First-principles data

Formula; Space group; System; Method; Result
Cu2HgPbS4; I-42m; at 4 GPa; v2-sregTM; electronic density of states near the Fermi level (within about 0.2 eV) 0.202 states/eV per atom
SnCuGe; F-43m; -; AM05; formation energy 0.06 eV/atom